HfZr2O6 (space group P21/c)
functional: DFT-r2SCAN
average volume per atom: 11 Å³ per atom